{"compound": "stepped Mo(321) with one Mo atom at a depth of 2.3 Å replaced by Sc", "method": "rev-vdW-DF2", "Sc z-coordinate relative to the top atoms of the clean slab (positive towards vacuum) [angstrom]": -2.32, "shift of Sc from its lattice site [angstrom]": 0.02, "closest scandium–molybdenum contact distance [angstrom]": 2.69, "Bader net atomic charge Q(Sc) [e]": 1.20, "maximum atomic displacement d_max in the host [angstrom]": 0.22}